{"formula": "restructured amorphous Si3N4 surface bearing NH2 and NH following exchange of 0.9 NH2 per nm² for chlorine", "case": "reaction NH2(surface) + HCl(g) → Cl(surface) + NH3(g), in-plane supercell area: 1.16 nm2", "xc": "rev-vdW-DF2//r²SCAN+rVV10", "remark": "not checked against measurements; its edge-sharing tetrahedra may be unusually reactive; one patch of a glass that a learned potential made", "ΔE_r averaged over coverage from 0 to this value [eV]": -0.57}
{"formula": "clean Al(111) surface after uptake of 4.8 F atoms/nm²", "case": "reaction 1/2 F2(g) → F(surface), in-plane supercell area: 0.83 nm2", "xc": "r²SCAN+rVV10", "remark": "this method missed its lab check; a rebuilt layer, which a real surface needn't reach", "ΔE_r averaged over coverage from 0 to this value [eV]": -4.54, "average reaction energy from 3.6 per nm² to this coverage [eV]": -4.99}
{"formula": "partially F-substituted Si(100)-(2×1):Cl (one Cl per dimer atom, 5.1 Cl nm⁻² exchanged for F)", "case": "reaction Cl(surface) + HF(g) → F(surface) + HCl(g), in-plane supercell area: 1.18 nm2", "xc": "r²SCAN+rVV10", "remark": "this method missed its lab check on metals", "ΔE_r averaged over coverage from 0 to this value [eV]": -0.17, "average reaction energy from 3.4 per nm² to this coverage [eV]": -0.16}
{"formula": "Si0.5Ge0.5(100) with 6.5 O atoms per nm² adsorbed onto its 2×1 phase of doubly Cl-occupied dimers (one Cl on each atom)", "case": "reaction O(g) → O(surface), in-plane supercell area: 1.23 nm2", "xc": "rev-vdW-DF2//r²SCAN+rVV10", "remark": "r2SCAN+rVV10 missed its lab check on metals; a rebuilt layer, which a real surface needn't reach; one random arrangement of the alloy", "ΔE_r averaged over coverage from 0 to this value [eV]": -6.81}
{"formula": "initially clean bixbyite In2O3(111) with 3.4 O atoms per nm² each replaced by 2 Br", "case": "reaction O(surface) + 2 HBr(g) → 2 Br(surface) + H2O(g), in-plane supercell area: 1.78 nm2", "xc": "HSE06//r²SCAN+rVV10", "remark": "not checked against measurements; a rebuilt layer, which a real surface needn't reach", "ΔE_r averaged over coverage from 0 to this value [eV]": -2.33, "average reaction energy from 1.7 per nm² to this coverage [eV]": -1.61}
{"formula": "initially bare wurtzite ZnO(10-10), after replacing 4.5 O per nm² by 2 F each", "case": "reaction O(surface) + F2(g) → 2 F(surface) + 1/2 O2(g), 1.34 nm² cell", "xc": "RPBE//r²SCAN+rVV10", "remark": "not checked against measurements", "ΔE_r averaged over coverage from 0 to this value [eV]": -4.26}
{"formula": "Br adsorbed on clean NiAl(110), coverage 17.3 nm⁻²", "case": "reaction Br(g) → Br(surface), in-plane supercell area: 0.92 nm2", "xc": "r²SCAN+rVV10", "remark": "this method missed its lab check; a rebuilt layer, which a real surface needn't reach", "ΔE_r averaged over coverage from 0 to this value [eV]": -2.59}
{"formula": "clean Ir(111) surface after uptake of 5.2 Cl atoms/nm²", "case": "reaction Cl(g) → Cl(surface), in-plane supercell area: 0.76 nm2", "xc": "r²SCAN+rVV10", "remark": "this method missed its lab check", "ΔE_r averaged over coverage from 0 to this value [eV]": -3.27}
{"formula": "rearranged, otherwise clean β-Ga2O3(010) slab with HBr adsorbed at an areal density of 5.1 nm⁻²", "case": "reaction HBr(g) → HBr(surface, split or whole), in-plane supercell area: 1.37 nm2", "xc": "rev-vdW-DF2//r²SCAN+rVV10", "remark": "not checked against measurements; a rebuilt layer, which a real surface needn't reach", "ΔE_r averaged over coverage from 0 to this value [eV]": -2.04, "average reaction energy from 2.9 per nm² to this coverage [eV]": -1.74}
{"formula": "4H-SiC(0001), with one H on each top Si atom, after adsorbing 4.1 HF per nm²", "case": "reaction HF(g) → HF(surface, split or whole), 0.98 nm² cell", "xc": "rev-vdW-DF2//r²SCAN+rVV10", "remark": "r2SCAN+rVV10 missed its lab check on metals; a rebuilt layer, which a real surface needn't reach; on the hexagonally stacked one of this polytype's two terraces", "ΔE_r averaged over coverage from 0 to this value [eV]": -0.92, "average reaction energy from 3.1 per nm² to this coverage [eV]": -0.99}
{"formula": "clean Ni(100) surface after uptake of 16.7 N atoms/nm²", "case": "reaction N(g) → N(surface), in-plane supercell area: 0.96 nm2", "xc": "RPBE//r²SCAN+rVV10", "remark": "r2SCAN+rVV10 missed its lab check; a rebuilt layer, which a real surface needn't reach; its electronic state is in doubt", "ΔE_r averaged over coverage from 0 to this value [eV]": -4.89}
{"formula": "AlN(10-10), with one NH2 on each top Al and one H on each top N, after replacing 1.1 NH2 per nm² by Cl", "case": "reaction NH2(surface) + HCl(g) → Cl(surface) + NH3(g), in-plane supercell area: 0.93 nm2", "xc": "HSE06//r²SCAN+rVV10", "remark": "not checked against measurements", "ΔE_r averaged over coverage from 0 to this value [eV]": -1.04}
{"formula": "α-cristobalite SiO2(101) with 4.9 Q3 silanols per nm² before adsorption, after taking up 4.9 HCl per nm²", "case": "reaction HCl(g) → HCl(surface, split or whole), in-plane supercell area: 1.63 nm2", "xc": "r²SCAN+rVV10", "remark": "not checked against measurements", "ΔE_r averaged over coverage from 0 to this value [eV]": -0.54, "average reaction energy from 3.7 per nm² to this coverage [eV]": -0.56}
{"formula": "(100) face of cubic TaN carrying 2.6 adsorbed chlorine atoms per nm², with no adsorbates beforehand", "case": "reaction 1/2 Cl2(g) → Cl(surface), in-plane supercell area: 0.77 nm2", "xc": "rev-vdW-DF2//r²SCAN+rVV10", "remark": "not checked against measurements; the starting surface has a lower form", "ΔE_r averaged over coverage from 0 to this value [eV]": -2.77, "average reaction energy from 1.3 per nm² to this coverage [eV]": -2.72}
{"formula": "a-HfO2 (initially 6.7 OH/nm²) with 3.3 OH/nm² replaced by Cl", "case": "reaction OH(surface) + HCl(g) → Cl(surface) + H2O(g), in-plane supercell area: 1.20 nm2", "xc": "RPBE//r²SCAN+rVV10", "remark": "not checked against measurements; a rebuilt layer, which a real surface needn't reach; one patch of a glass that a learned potential made", "ΔE_r averaged over coverage from 0 to this value [eV]": -0.36, "average reaction energy from 1.7 per nm² to this coverage [eV]": -0.21}
{"formula": "structurally rearranged OH-functionalized amorphous InGaZnO4 surface following OH-to-F ligand exchange at 1.7 nm⁻²", "case": "reaction OH(surface) + HF(g) → F(surface) + H2O(g), in-plane supercell area: 1.16 nm2", "xc": "r²SCAN+rVV10", "remark": "not checked against measurements; one patch of a glass that a learned potential made", "ΔE_r averaged over coverage from 0 to this value [eV]": -0.34, "average reaction energy from 0.9 per nm² to this coverage [eV]": -0.31}
{"formula": "pristine rutile TiO2(110) after substitution of 2 F for each of 5.2 O/nm²", "case": "reaction O(surface) + F2(g) → 2 F(surface) + 1/2 O2(g), in-plane supercell area: 1.15 nm2", "xc": "rev-vdW-DF2//r²SCAN+rVV10", "remark": "not checked against measurements; sensitive to the slab's thickness", "ΔE_r averaged over coverage from 0 to this value [eV]": -4.33}
{"formula": "clean W(110) surface after uptake of 10.6 O atoms/nm²", "case": "reaction H2O(g) → O(surface) + H2(g), in-plane supercell area: 0.85 nm2", "xc": "RPBE//r²SCAN+rVV10", "remark": "r2SCAN+rVV10 missed its lab check", "ΔE_r averaged over coverage from 0 to this value [eV]": -1.33}
{"formula": "fluorinated α-Al2O3 (0001) surface, bridging F density 15.3 nm⁻², following replacement of 4.4 O nm⁻² at 2 F per O", "case": "reaction O(surface) + 2 HF(g) → 2 F(surface) + H2O(g), in-plane supercell area: 1.37 nm2", "xc": "rev-vdW-DF2//r²SCAN+rVV10", "remark": "not checked against measurements; a rebuilt layer, which a real surface needn't reach", "ΔE_r averaged over coverage from 0 to this value [eV]": -0.65, "average reaction energy from 2.9 per nm² to this coverage [eV]": -0.99}
{"formula": "clean p(2×2)-reconstructed Ge(100) surface with asymmetric (buckled) dimers after uptake of 1.6 HBr/nm²", "case": "reaction HBr(g) → HBr(surface, split or whole), in-plane supercell area: 1.28 nm2", "xc": "HSE06//r²SCAN+rVV10", "remark": "r2SCAN+rVV10 missed its lab check on metals", "ΔE_r averaged over coverage from 0 to this value [eV]": -1.94, "average reaction energy from 0.8 per nm² to this coverage [eV]": -1.95}
{"formula": "rearranged hexagonal La2O3(0001) surface, hydroxylated with OH groups, with 7.5 Cl/nm² substituted one-for-one for OH", "case": "reaction OH(surface) + 1/2 Cl2(g) → Cl(surface) + 1/2 O2(g) + 1/2 H2(g), in-plane supercell area: 1.20 nm2", "xc": "rev-vdW-DF2//r²SCAN+rVV10", "remark": "not checked against measurements; a rebuilt layer, which a real surface needn't reach", "ΔE_r averaged over coverage from 0 to this value [eV]": 0.86}
{"formula": "GaN(0001) with a mixed termination of 75% Ga–OH and 25% Ga–H2O, after Br replaces 2.9 × 10¹⁴ OH per cm²", "case": "reaction OH(surface) + 1/2 Br2(g) → Br(surface) + 1/2 O2(g) + 1/2 H2(g), in-plane supercell area: 1.05 nm2", "xc": "rev-vdW-DF2//r²SCAN+rVV10", "remark": "not checked against measurements; a rebuilt layer, which a real surface needn't reach; the polar slab has an unscreened field; the starting surface has a lower form", "ΔE_r averaged over coverage from 0 to this value [eV]": 1.39}
{"formula": "α-MoO3(010) (initially bare) after replacement of 0.8 O/nm² with 2 F per O", "case": "reaction O(surface) + F2(g) → 2 F(surface) + 1/2 O2(g), in-plane supercell area: 1.29 nm2", "xc": "rev-vdW-DF2//r²SCAN+rVV10", "remark": "not checked against measurements; the slab may be too thin", "ΔE_r averaged over coverage from 0 to this value [eV]": -2.86}
{"formula": "clean Cu(111) surface after uptake of 1.5 Cl atoms/nm²", "case": "reaction HCl(g) → Cl(surface) + 1/2 H2(g), in-plane supercell area: 0.66 nm2", "xc": "r²SCAN+rVV10", "remark": "this method missed its lab check", "ΔE_r averaged over coverage from 0 to this value [eV]": -1.34}
{"formula": "initially clean TiN(100) with 11.2 nm⁻² of N replaced, each by 2 O", "case": "reaction N(surface) + O2(g) → 2 O(surface) + 1/2 N2(g), in-plane supercell area: 0.71 nm2", "xc": "rev-vdW-DF2//r²SCAN+rVV10", "remark": "not checked against measurements; a rebuilt layer, which a real surface needn't reach", "ΔE_r averaged over coverage from 0 to this value [eV]": -6.08}
{"formula": "initially bare Pt(110), after adsorbing 9.2 Cl per nm²", "case": "reaction 1/2 Cl2(g) → Cl(surface), 0.87 nm² cell", "xc": "rev-vdW-DF2//r²SCAN+rVV10", "remark": "r2SCAN+rVV10 missed its lab check; its electronic state is in doubt; r2SCAN+rVV10's magnetism here may be an artefact", "ΔE_r averaged over coverage from 0 to this value [eV]": -1.57, "average reaction energy from 6.9 per nm² to this coverage [eV]": -1.02}
{"formula": "pristine monoclinic ZrO2(-111) slab after swapping 3.0 O atoms per nm² for 2 Cl atoms each", "case": "reaction O(surface) + Cl2(g) → 2 Cl(surface) + 1/2 O2(g), in-plane supercell area: 1.33 nm2", "xc": "rev-vdW-DF2//r²SCAN+rVV10", "remark": "not checked against measurements", "ΔE_r averaged over coverage from 0 to this value [eV]": -0.89}
{"formula": "clean Mo(100) surface after uptake of 7.6 F atoms/nm²", "case": "reaction HF(g) → F(surface) + 1/2 H2(g), in-plane supercell area: 0.79 nm2", "xc": "RPBE//r²SCAN+rVV10", "remark": "r2SCAN+rVV10 missed its lab check; r2SCAN+rVV10's magnetism here may be an artefact", "ΔE_r averaged over coverage from 0 to this value [eV]": -1.32}
{"formula": "initially bare InP(110), after adsorbing 10.9 H per nm²", "case": "reaction 1/2 H2(g) → H(surface), 1.47 nm² cell", "xc": "HSE06//r²SCAN+rVV10", "remark": "r2SCAN+rVV10 missed its lab check on metals; a rebuilt layer, which a real surface needn't reach", "ΔE_r averaged over coverage from 0 to this value [eV]": -0.08, "average reaction energy from 8.2 per nm² to this coverage [eV]": 0.36}
{"formula": "Cl adsorbed on clean GaAs(110), coverage 4.4 nm⁻²", "case": "reaction Cl(g) → Cl(surface), in-plane supercell area: 1.35 nm2", "xc": "RPBE//r²SCAN+rVV10", "remark": "r2SCAN+rVV10 missed its lab check on metals; a rebuilt layer, which a real surface needn't reach", "ΔE_r averaged over coverage from 0 to this value [eV]": -2.77}
{"formula": "initially bare Ag(111), after adsorbing 1.2 Cl per nm²", "case": "reaction Cl(g) → Cl(surface), 0.86 nm² cell", "xc": "r²SCAN+rVV10", "remark": "this method missed its lab check", "ΔE_r averaged over coverage from 0 to this value [eV]": -3.35}
{"formula": "rearranged form of bare C54-TiSi2(001), after adsorbing 15.3 Cl per nm²", "case": "reaction HCl(g) → Cl(surface) + 1/2 H2(g), in-plane supercell area: 1.57 nm2", "xc": "r²SCAN+rVV10", "remark": "not checked against measurements; a rebuilt layer, which a real surface needn't reach", "ΔE_r averaged over coverage from 0 to this value [eV]": -1.14}